Computed values

Crystal; Case; Method; Remark; E_B(Hf 4f7/2) (adsorbate-free surface E_vac = 0, calibrated to one experimental line) [eV]
hydroxylated m-HfO₂(-111) slab with 2.3 singly coordinated and 2.3 bridge-bonded OH groups per nm² of surface; "Hf atom (in Br2Hf; bonded to 2 Br, and to 3 O of the surface) of the adsorbed product of the step O-H* + O-HfBr3* → (O)2HfBr2* + HBr (earlier: HfBr4 binds at O-H and loses Br as HBr), adsorption density 0.76 nm⁻²"; r²SCAN ΔSCF on r²SCAN+rVV10 geometries; "its lab check passed, but had no case like this; its calibration, in a metal, may not carry over; the product may have lower forms; less sure for a transition metal in a compound"; 21.24